Computed values

Crystal; Space group; Case; measured; Functional; Remark; Result
PbSi₃C₃Sn; P3m1; uniaxial [112̄0] strain of -1.5%; -; rev-vdW-DF2; doubtful: the cells may differ in a second way, such as a distortion that only some of them made, so their differences needn't come from the stated change; atomic volume 15.4 Å³ per atom
MnCdTe₂; Cm; uniaxial [010] strain of +2.4%; -; DFT (PBEsol); -; "longest Mn bond length in the first coordination shell 2.717 Å; ⟨ε⊥⟩ -0.903 %"
CuPt-ordered GaP₀.₅As₀.₅; -; -; -; DFT (PBEsol); -; average electron effective mass 0.06 m_e
Al₆WTa; C2/m; -; -; DFT (PBEsol); -; "volumetric mass density 7.170 g/cm³; average nearest-neighbor distance ⟨dNN⟩ 2.687 Å; a-axis length 9.188 Å; b-axis lattice constant 3.856 Å; length of lattice vector c 7.553 Å; interaxial angle β in the conventional cell 114.3 °"
ordered Ta₀.₅Nb₀.₅As₀.₂₅P₀.₇₅; Cm; -; -; PET-MAD-S 1.6 (machine-learned potential); -; compression modulus 169 GPa
NbHfCN; R3m; uniaxial [0001] strain of -0.5%; -; DFT (PBEsol); -; calculated energy band gap 0.00 eV
zinc-blende GaP; F-43m; -; band gap = 2.26 eV (zinc blende, indirect); WC; -; calculated energy band gap 1.44 eV
berlinite (AlPO₄); -; ε = -4.5% along [112̄0], all other strain components zero; -; DFT (PBE); -; calculated Eg (direct) 5.974 eV
ZnBiSbTe4; -; sheet; -; hybrid DFT (HSE06); -; VBM depth below vacuum 4.99 eV
alpha-cristobalite SiO₂; -; under biaxial strain of +3.6% in the (001) plane; unstrained SiO2 (cristobalite, P41212): static permittivity = 3.81 (ceramic, microwave frequency); DFT (PBEsol); -; static εr 3.9
ZrHf₂Sr₃O₉; P4/mmm; -; -; DFT (PBE); -; formation energy per atom -3.34 eV per atom
ordered Sb₂Se₀.₅Te₂.₅; P1; under biaxial strain of +1% in the (100) plane; -; r²SCAN+D3(BJ); -; "strain energy Es 1.107 meV/atom; average in-plane stress (tensile positive) 0.570 GPa"